DFT results

Within PBEsol, a (100)-oriented La1 Pd1 Si1 Zn2 surface (space group Imm2, orthorhombic) (8.5 Å thin film) is found to have a WF of 3.46 eV. a (100)-oriented Se3 Si1 Y4 surface (space group I4/mmm, tetragonal) (14.3 Å thin film) was studied in HSE06, where its WF equals 2.79 eV. Within HSE06, a (110)-oriented C2 Ta2 Ti1 surface (space group C2/c, monoclinic) (8.8 Å thin film) is found to have a WF of 3.66 eV. The (010) surface of HfTa2MoC4 (space group C2/m) (6.3 Å film) was studied in rMS-RPBEl, where its WF equals 3.75 eV. Within LDA, the (110) surface of CaAuZn3 (space group Cmcm) (20.5 Å film) is found to have a WF of 3.64 eV. Within HSE06+D3(BJ), a two-dimensional crystal of Hf2 S1 Se5 Ta1 (space group Cm, monoclinic) (1-layer-thick film) (remark: doubtful) is found to have a WF of 4.96 eV. a (110)-oriented gamma-nickel surface (3.7 Å thin film) was studied in r2SCAN, where its WF equals 4.30 eV. In the lab, it shows a work function of 5.04 eV (fcc, single crystal, (110) face, photoemission). Within r2SCAN+SOC, a (11-20)-oriented Cu2 Nb1 surface (space group P6/mmm, hexagonal) (10.6 Å thin film) is found to have a WF of 4.78 eV.